First-principles data

GGA-PBEsol predicts that a neutral Si-on-Br antisite in a sheet of Ac2SiBr2 (35-atom cell) (remark: doubtful) has a M_tot per cell of 1.001 μ_B. r²SCAN gives a neutral C-on-B antisite in RbBC4N4 (I41/a) (40-atom cell) a M_tot per cell of 1 μ_B and a maximum local spin moment of 0.046 μ_B. r²SCAN predicts that Fe(Cr) in hollandite-type KCr4O8 (25% Fe) (remark: doubtful: the run may have ended in a false, metastable or unconverged electronic or spin state) has a M_tot per cell of 9 μ_B and a maximum local spin moment of 2.151 μ_B. rVV10 gives Sb(Se) (site 1 of 3) in PdGeSe3 (No. 12) (1 in 18) a M_tot per cell of 1 μ_B and a maximum local spin moment of 0.265 μ_B. r2SCAN+D3(BJ)-ATM gives As(Se) in ScAuSnS2Se (No. 63) (1 in 6) (remark: doubtful) a M_tot per cell of 0.250 μ_B and a maximum local spin moment of 0.052 μ_B. HSE gives B(C) in Mn3SnC (manganese tin carbide) (No. 221) (1 in 7) a M_tot per cell of 64.86 μ_B and a maximum local spin moment of 3.030 μ_B. r²SCAN gives Zn(Al) (site 2 of 2) in Ga3Al4N7 (gallium aluminum nitride) (No. 166) (6.25% Zn) a M_tot per cell of 1 μ_B and a maximum local spin moment of 0.157 μ_B. LC-ωPBE predicts that Ge substituting for Sb in La3SbO3 (C2/m) (16.7% Ge) (remark: doubtful: a missing or small moment may come from starting with too little spin, or none) has a M_tot per cell of 0.000 μ_B and a maximum local spin moment of 0.000 μ_B. optB88-vdW predicts that In(Ge) (site 1 of 3) in CaGe2O5 (No. 2) (1 in 8) has a M_tot per cell of 1 μ_B and a maximum local spin moment of 0.219 μ_B. DD-RSH-CAM predicts that neutral Ti(Te) in Na2TiTeO6 (No. 148) (40-atom cell) (remark: doubtful) has a M_tot per cell of 2 μ_B. HSE gives neutral V(Sb) in RbAlSbH (No. 160) (32-atom cell) (remark: doubtful) a M_tot per cell of 0.500 μ_B and a maximum local spin moment of 0.035 μ_B. rVV10 gives Re substituting for S in beta-GaS (1 in 16) a M_tot per cell of 3 μ_B and a maximum local spin moment of 2.240 μ_B. LAK gives neutral P(i) in Al6PAsSb4 (No. 1) (48-atom cell) a M_tot per cell of 1 μ_B and a maximum local spin moment of 0.305 μ_B. GGA-PBEsol gives Ba4Sr2O5N (No. 15) (far pair) a M_tot per cell of 2 μ_B, a maximum local spin moment of 0.771 μ_B and a pair interaction energy E_int (negative values indicate attraction) of -0.076 eV. DFT-LDA gives neutral V(Na) in Na2Li2HfO4 (sodium lithium hafnium oxide) (No. 12) (27-atom cell) a M_tot per cell of 1 μ_B and a maximum local spin moment of 0.221 μ_B. GGA-PBEsol gives a neutral K vacancy (12-fold site) in K2CO3 (P21/c) (24-atom cell) a M_tot per cell of 1 μ_B and a maximum local spin moment of 0.083 μ_B. rVV10 gives Sn(Ga) in In3GaTeSe3 (No. 160) (1 in 4) (remark: doubtful: the moment doesn't fit the electron count, so bands are partly filled on this k-mesh) a M_tot per cell of 0.618 μ_B and a maximum local spin moment of 0.094 μ_B. WC gives Ir(Mg) in chalcopyrite magnesium silicon phosphide (1 in 10) (remark: doubtful: the moment doesn't fit the electron count, so bands are partly filled on this k-mesh) a M_tot per cell of 0.604 μ_B and a maximum local spin moment of 0.190 μ_B. r²SCAN gives F(O) in K4IrO4 (potassium iridium oxide) (No. 12) (1 in 16) (remark: doubtful) a M_tot per cell of 11 μ_B. HSE predicts that neutral V(As) (site 2 of 3) in Ga6As5Sb (No. 25) (24-atom cell) (remark: doubtful) has a M_tot per cell of 0.500 μ_B and a maximum local spin moment of 0.077 μ_B. GGA-PBEsol predicts that Co(Ni) in Ca4NiO6 (calcium nickel oxide) (No. 167) (1 in 4) has a M_tot per cell of 1 μ_B and a maximum local spin moment of 0.741 μ_B. GGA-PBEsol predicts that Mn(Rh) in KRhSe2 (potassium rhodium selenide) (No. 160) (14.3% Mn) has a M_tot per cell of 4 μ_B and a maximum local spin moment of 3.678 μ_B. rVV10 predicts that Cu(Ag) in AgSe2O5 (No. 2) (1 in 4) has a M_tot per cell of 0.000 μ_B. HSE12s predicts that neutral V(Zr) in CrTi2ZrN4 (chromium titanium zirconium nitride) (No. 123) (32-atom cell) (remark: doubtful) has a M_tot per cell of 11.33 μ_B. GGA-PBEsol predicts that Fe(Rh) (next to 3 Pt, 6 Rh and 3 Ru) in intermetallic Ru7Rh2Pt5 (No. 156) (16.7% Fe) (remark: doubtful) has a M_tot per cell of 2.603 μ_B. DFT-LDA predicts that neutral Bi(Tl) (site 1 of 2) in ScTl2BiSe4 (scandium thallium bismuth selenide) (No. 10) (32-atom cell) has a M_tot per cell of 0.082 μ_B and a maximum local spin moment of 0.030 μ_B. r²SCAN predicts that a neutral F vacancy in AcGaF6 (R-3m) (24-atom cell) has a M_tot per cell of 1 μ_B and a maximum local spin moment of 0.172 μ_B. GGA-PBEsol predicts that Co substituting for Ga (site 2 of 2) in β-Ga2Se3 (Cc) (1 in 12) has a M_tot per cell of 2 μ_B and a maximum local spin moment of 1.583 μ_B. GGA-PBEsol gives a neutral O vacancy (site 3 of 4) in MgNiP2O7 (C2) (33-atom cell) a M_tot per cell of 6 μ_B and a maximum local spin moment of 1.603 μ_B. r²SCAN predicts that Sn(Al) in Na2Al2SSe3 (No. 5) (1 in 8) has a M_tot per cell of 1 μ_B and a maximum local spin moment of 0.190 μ_B. r²SCAN gives neutral C(i) in gaspéite (nickel(II) carbonate) (40-atom cell) (remark: not the ground state) a M_tot per cell of 14 μ_B and a maximum local spin moment of 1.701 μ_B. DD-RSH-CAM gives a neutral H interstitial in Ge3Si5 (P-4m2) (32-atom cell) (remark: doubtful) a M_tot per cell of 0.250 μ_B and a maximum local spin moment of 0.054 μ_B.